Calculations on a ScLa₂Te₂S₂(100) slab in I4/mmm, no. 139 (thickness t = 11.9 Å) with LDA (remark: doubtful: it includes the strain energy of another functional's geometry) yield a surface formation energy of 0.62 J m-2. With PBEsol, we obtain for lanthanum incorporated on the niobium sublattice in KNbO₃ (potassium niobium oxide) in Pm, no. 6 (substitution level 1/6) a total spin moment ms of the cell of 2 Bohr magnetons and a maximum spin magnetic moment on a single atom of 0.286 Bohr magnetons. With HISS, we obtain for Ni₆Cu₂SnPb₁₁ intermetallic in Pm, no. 6 a cell volume per atom of 21.1 Å3/atom. Calculations on Nb3Ir in Pm-3n with BEEF-vdW yield a density of electronic states g(E) within roughly 0.4 eV on either side of the Fermi level of 0.780 states/eV per atom.